1. Nb4AlC3 MAX phase: DFT-LDA density of states within about 0.4 eV of the Fermi level 0.313 states/eV per atom
2. Ta2NbN3 (space group P-62m), -1.5% biaxial strain in the (0001) plane, other dimensions held: PET-MAD-S 1.6 (machine-learned potential) energy relative to the unstrained cell 10.89 meV/atom, mean in-plane stress, positive in tension -11.23 GPa
3. monoclinic ordered Sc0.8Ga0.2N (space group C2/m): DFT-LDA computed smallest direct gap 1.192 eV
4. In4GaN5 (space group R-3m): DFT (PBEsol) volume 12 Å³/atom